DFT results

## Ag1 F1 Lu1 P1 [No. 160]
PET-MAD-S 1.6+D3(BJ) (machine-learned potential) results
shear modulus (Hill average): 39.86 GPa
Young's modulus (Hill average): 105.0 GPa
elastic constant C11: 160.1 GPa
elastic constant C12: 90.29 GPa
elastic constant C13: 58.25 GPa
elastic constant C33: 136.5 GPa

## Cd1 Mg1 O2 [No. 156], lattice fixed to that of MgZnO₂
MACE-MPA-0 (machine-learned potential) results
shear modulus (Hill average): 13.07 GPa
Young's modulus (Hill average): 38.39 GPa
elastic constant C11: 214.6 GPa
elastic constant C12: 188.6 GPa
elastic constant C13: 197.8 GPa
elastic constant C33: 240.8 GPa

## cubic Li₃Bi
LDA results
shear modulus (Hill average): 27.04 GPa
Young's modulus (Hill average): 63.94 GPa
elastic constant C11: 48.28 GPa
elastic constant C12: 26.15 GPa
elastic constant C44: 48.44 GPa

## WNbMo2 [Fm-3m]
PBE results
shear modulus (Hill average): 110.6 GPa
Young's modulus (Hill average): 288.9 GPa
elastic constant C11: 444.3 GPa
elastic constant C12: 151.2 GPa
elastic constant C44: 91.46 GPa
Poisson's ratio (Hill average): 0.306

## FeMnPtNi [P2/m]
SevenNet-0 (machine-learned potential) results
remark: not the ground state
shear modulus (Hill average): 65.87 GPa
Young's modulus (Hill average): 176.9 GPa
Poisson's ratio (Hill average): 0.343
longitudinal speed of sound in a polycrystal: 4.688 km/s
transverse speed of sound in a polycrystal: 2.294 km/s
elastic Debye temperature: 334.2 K

## Pb1 S1 Se1 Sn1 [No. 160]
LDA results
shear modulus (Hill average): 36.14 GPa
Young's modulus (Hill average): 90.65 GPa
elastic constant C11: 107.4 GPa
elastic constant C12: 30.78 GPa
elastic constant C13: 46.69 GPa
elastic constant C33: 89.78 GPa

## C2 Hf1 Si1 [No. 156]
SevenNet-0 (machine-learned potential) results
shear modulus (Hill average): 61.11 GPa
Young's modulus (Hill average): 166.5 GPa
elastic constant C11: 305.4 GPa
elastic constant C12: 135.8 GPa
elastic constant C13: 146.3 GPa
elastic constant C33: 358.2 GPa

## Cu
GFN1-xTB (tight binding) results
shear modulus (Hill average): 17.79 GPa
Young's modulus (Hill average): 49.33 GPa
elastic constant C11: 86.64 GPa
elastic constant C12: 65.00 GPa
elastic constant C44: 24.83 GPa
lab value: shear modulus = 48.3 GPa (fcc), Young's modulus = 117 GPa (hard temper), C11 = 170 GPa (fcc, single crystal, 298 K), C12 = 121.4 GPa (fcc), C44 = 75 GPa (from elastic measurements)

## Co3 Ni3 Pt2 [No. 99]
PET-OMat-S (machine-learned potential) results
shear modulus (Hill average): 98.88 GPa
Young's modulus (Hill average): 246.2 GPa
elastic constant C11: 246.1 GPa
elastic constant C12: 121.0 GPa
elastic constant C13: 117.3 GPa
elastic constant C33: 244.3 GPa

## Bi1 Li1 Mo1 O6 [No. 74]
PET-MAD-S 1.6+D3(BJ) (machine-learned potential) results
shear modulus (Hill average): 66.18 GPa
Young's modulus (Hill average): 160.7 GPa
Poisson's ratio (Hill average): 0.214
longitudinal speed of sound in a polycrystal: 6.155 km/s
transverse speed of sound in a polycrystal: 3.713 km/s
elastic Debye temperature: 488.3 K

## In1 N2 Y1 [No. 123], under 3 GPa
PET-OMAD-S (machine-learned potential) results
shear modulus (Hill average): 105.3 GPa
Young's modulus (Hill average): 262.9 GPa
elastic constant C11: 324.1 GPa
elastic constant C12: 97.18 GPa
elastic constant C13: 101.0 GPa
elastic constant C33: 317.6 GPa

## Si2 Ti1 W1 [No. 26]
SevenNet-0 (machine-learned potential) results
shear modulus (Hill average): 51.97 GPa
Young's modulus (Hill average): 143.3 GPa
Poisson's ratio (Hill average): 0.379
longitudinal speed of sound in a polycrystal: 5.690 km/s
transverse speed of sound in a polycrystal: 2.512 km/s
elastic Debye temperature: 346.1 K